formula; space group; system; method; remark; result
bond scission of adsorbed CH3N(CH2)CH3 that gives CH3N(CH)CH3* and H* on iridium (111); -; -; rev-vdW-DF2; not checked against measurements; reaction energy with each species adsorbed separately -0.26 eV
bond scission of adsorbed CH3CH2CH2CH3 that gives CH3CH2CH2CH2* and H* on rhodium (211); -; -; RPBE//rev-vdW-DF2; the reactant is unbound in this method, so this means little; E_a from the adsorbed reactant 0.77 eV
GaN (P63mc) with Zn on 1.39% of the Ga sites (6.1×10²⁰ cm⁻³); -; periodic array of neutral dopants, at the undoped r2SCAN lattice, no spin-orbit coupling; DFT-r2SCAN; the same calculation in HSE06 missed its lab check; "c-axis optical effective mass of the pure host with the Fermi level rigidly shifted to give the same hole density 1.53 mₑ; optical effective mass perpendicular to the c axis of the undoped host in the rigid-band approximation at the same hole concentration 1.45 mₑ"
gaseous SiBr3; -; name: tribromosilyl radical; ωB97M-V//ωB97X-D3(BJ); -; "E(cation//cation) − E(cation//neutral) -1.13 eV; energy change of the anion on relaxation from the neutral geometry -0.96 eV"
formation of [Fe(CH3N5)(OH)(H2O)4]²⁺ from [Fe(H2O)6]³⁺ and CH2N5⁻ in aqueous solution with release of H2O; -; ligand, in any protonation state: 5-aminotetrazolate; r2SCAN-D4/SMD//B3LYP-D4 with 12 explicit outer waters; "the same calculation in ωB97M-V/SMD missed its lab check; the method's mean absolute error on like measurements is 1.9 log units"; log stability constant (log₁₀ K) at 25 °C 6.8
methylated amorphous SiO2 (a model of SiOCH), with 2.8 Si-CH3 and 1.4 OH per nm²; -; reaction O-H* + SiH2I2 → O-SiHI2* + H2, 1.45 nm² cell; r2SCAN+rVV10; "one patch of a glass that a learned potential made; the slab may have a lower form"; "H-H separation at the saddle point (bond formed in the reaction) 1.12 Å; Si–O separation at the saddle point for the bond that forms 1.81 Å; O–H separation at the saddle point for the bond that breaks 1.15 Å; Si–H separation at the saddle point for the bond that breaks 1.66 Å; lower limit of the transition-state imaginary frequency 1328 1/cm"
H-covered Si(001)-2×1, strained by −1.5% in its plane; -; reaction SiCl2(g) + H* → SiHCl2* (insertion in a surface bond) at a surface Si atom, 2.29 nm² cell; HSE06-D3(BJ)//r2SCAN+rVV10; not checked against measurements; "adsorption energy before reaction (negative if bound) -0.91 eV; overall reaction energy, from the separated reactants to the product -2.17 eV"
amorphous WO3 slab with a surface OH density of 4.1 per nm², modeling the native oxide on tungsten; -; reaction O-H* + HfCpCl3 → O-HfCl3* + CpH (HfCpCl3 = trichloro(cyclopentadienyl)hafnium), 1.46 nm² cell; r2SCAN+rVV10; "not checked against measurements; one patch of a glass that a learned potential made"; "final-state energy with products adsorbed, relative to reactants at infinite separation -1.18 eV; reaction energy to the fully separated products, referenced to the separated reactants -0.62 eV; product desorption energy 0.56 eV"
N-decorated O vacancy near the interface of amorphous HfO2 on amorphous InGa3Zn2O8; -; 2.0 Å into the amorphous HfO2 from interface 1; DFT-r2SCAN; "one site in one model; a metastable level in HSE06; includes a wider rearrangement of the stack; the same calculation in HSE06 missed its lab check"; Fermi level above the amorphous InGa3Zn2O8 VBM at which charge states +2 and +1 have equal formation energy 1.33 eV
Ni2Al3; P-3m1; O migration by the interstitial mechanism; RPBE on rescaled r2SCAN geometries; "not checked against measurements; a lower path may have been missed; reaching this path from the most stable site may cost more"; "migration energy E_m within the (001) plane excluding ZPE 0.76 eV; diffusion barrier in the (001) plane with r2SCAN zero-point correction 0.75 eV"
an O vacancy holding one H in amorphous InGaZnO4 (cooled at 270 K/ps); -; -; HSE06 (relaxed in HSE06); "a learned potential made the glass; not checked against measurements"; "standard deviation over vacancy sites of the energy change per H on trapping H from H2 gas, charge 0 for the empty and +1 for the filled vacancy, Fermi level at the conduction band minimum (CBM) 0.30 eV; standard deviation over vacancy sites of the energy change per H on trapping H from H2 gas, charge +2 for the empty and +1 for the filled vacancy, Fermi level at the conduction band minimum (CBM) 0.51 eV"
cubic BP; -; Ta-for-B substitution, charge +2, Ta relaxed off the site, no free-carrier scattering, 1e20 defects/cm³; HSE06 (partly with r2SCAN force constants) + T-matrix and Boltzmann transport; "the same calculation in r2SCAN missed its lab check on dopants that give free carriers; from a small supercell, whose images affect the defect strongly"; "LTC at room temperature with the defect modelled solely by its mass difference ΔM 133 W/m·K; lattice thermal conductivity at room temperature with defect scattering from force-constant changes only 212 W/m·K"